atomic nitrogen adsorbed on molybdenum (110) with NH preadsorbed at 12.5 per nm², 1.12 nm² of surface per periodic cell by rev-vdW-DF2 (remark: this method missed its lab check on clean surfaces) => formation energy (against NH3(g) and H2(g)) -0.37 eV, change in adsorption energy from the clean surface (positive if weaker) 0.57 eV
CHC/Rh(111) adsorption system by r2SCAN+rVV10//rev-vdW-DF2 (remark: the same calculation in rev-vdW-DF2 missed its lab check; the slab's lower magnetic state isn't used) => formation energy (against CH4(g) and H2(g)) 2.57 eV
F dopant at the O site of amorphous Ga-Zn-O with cation ratio Ga:Zn = 5:1, O position with first-shell Ga at 1.82, 1.84, 1.95 Å in the undefected host, EF at the CB minimum, (1/2)F2 and (1/2)O2 as energy references by HSE06 (relaxed in HSE06) (remark: a learned potential made the glass; not checked against measurements; one site in one model; may include the glass's own relaxation; the ion has left its site, so it's more like an interstitial near a neutral vacancy) => formation energy (charge -1) 0.27 eV
vacant O site near the boundary between non-crystalline ZrO2 and non-crystalline Al2O3, mixed Al/Zr coordination (1 Al, 2 Zr), 0.1 Å inside a-Al2O3 from interface 1, EF at the top of the a-ZrO2 valence band, μ set by molecular O2 by r²SCAN (remark: one site in one model; not checked against measurements) => formation energy (charge -1) 10.46 eV, formation energy (charge -2) 14.71 eV